Computed values

Q: What does r²SCAN give for the In_Sb defect in SbTe5 (P2/m, no. 10) (1/4 substitution)?
A: The lattice constant a is 5.754 Å, the b is 4.272 Å, the c-axis length is 8.138 Å, the ⟨d⟩ from the doped site to its 6 NNs is 3.059 Å and the relative variation of the volume per atom is -0.746 %.

Q: What does r²SCAN give for the Cd_Mg defect in Pd9MoMg2 (P4/mmm, no. 123) (1/8 substitution)?
A: The energy of substitution is 0.7 eV.

Task: estimate the r2SCAN+SOC result for Al4AuSc5(110) (P4/mmm, no. 123) (film 9.5 angstroms in thickness).
Answer: DOS within ~0.2 eV of E_F 0.687 states/eV per atom

Task: estimate the optB88-vdW result for Ta3NbRu4 (I4/mmm) (remark: doubtful: it includes the strain energy of another functional's geometry).
Answer: E_form -0.3 eV/atom

Q: What does MACE-MPA-0 (machine-learned potential) give for CuYP(110) (I41md, no. 109) (film 5.5 angstroms in thickness)?
A: The surface energy is 1.2 J/m2.

Task: estimate the HSE12s result for Cu3NiPt2(100) (C2/m, no. 12) (film 11.7 angstroms in thickness).
Answer: vacuum work function 4.6 eV

Q: What does LDA give for CsC2N5 (C2/c, no. 15) (remark: doubtful: it includes the strain energy of another functional's geometry)?
A: The E_form is -0.2 eV/atom.

Q: What does r²SCAN give for Hf4Cu4Ge2Si2Bi3Sb (Fmm2)?
A: The average bond length from Bi to its 8 closest atoms is 2.858 Å.

Q: What does r²SCAN give for Ga2CoFe4 (R-3m, no. 166) (remark: doubtful)?
A: The volume is 12 A^3/atom.

Task: estimate the mBEEF result for the (11-20) surface of CdAlSbSe (R3m) (10.8 Å film) (remark: doubtful: it includes the strain energy of another functional's geometry).
Answer: surface energy 0.5 J/m2

Q: What does r²SCAN give for the neutral v_O defect (next to 1 Cu and 3 Ga) in AlGa4CuO8 (F-43m, no. 216) (28 atoms per supercell, pure elements as reference)?
A: The E_form is 3.9 eV.

Q: What does r²SCAN give for W2Sc2C3 (C2/m, no. 12)?
A: The volume is 13 A^3/atom.

Task: estimate the HISS result for RuSc2GeSi(010) (C2/m, no. 12) (film 6.1 angstroms in thickness).
Answer: DOS within ~0.2 eV of E_F 0.443 states/eV per atom

Task: estimate the HSE result for the Cd_Au defect in Rb4Au2SbBi (Amm2, no. 38) (1/8 substitution) (remark: doubtful: it includes the strain energy of another functional's geometry).
Answer: energy of substitution 1.2 eV

Task: estimate the LDA result for rhombohedral sodium azide(11-20) (film 10.9 angstroms in thickness).
Answer: ionization potential (IP) 5.7 eV

Task: estimate the HSE result for ScSe2(001) (C2/m, no. 12) (film 15.7 angstroms in thickness).
Answer: surface energy 0.3 J/m2